Q: What does HSE06 on r²SCAN geometries give for an O atom (bonded to 2 In and 1 Zn; to 2 In and 2 Zn without the defect; 2.62 Å from the defect) at an O vacancy (charge +2; the missing O was bonded to 3 In and 1 Zn; nearest metals Zn at 1.7 Å, In at 2.2 Å, In at 2.3 Å, Ga at 3.1 Å and Ga at 3.3 Å) in amorphous InGaZnO4 (remark: such values missed their lab check; a learned potential made the glass; includes a lasting rearrangement of the glass; the sign means little, as η is near 1)?
A: The ¹⁷O C_Q is 4.54 MHz.